Computed values

trigonal La6Cu2SiGeSe14 [P3] / DFT (r2SCAN) / average volume per atom 25.8 Å³/atom
Fr2NbSeI3Cl2 [Cm] / DFT (r2SCAN) (remark: doubtful) / average high-frequency dielectric constant 4.007 / n∞ (orientational average) 2.002
trigonal Sc2CuGa3 [P3m1] / vdW-DF2 / electronic DOS in a window of about ±0.2 eV centered on the Fermi energy 0.232 states/eV per atom
cubic Mg2Sc6C [Fm-3m] / PET-OMAD-S (machine-learned potential) / GH 30.91 GPa / isotropic Young's modulus in the Voigt–Reuss–Hill (VRH) scheme 78.25 GPa / second-order elastic constant C11 79.63 GPa / second-order elastic constant C12 43.75 GPa / second-order elastic constant C44 44.49 GPa / ν_VRH 0.266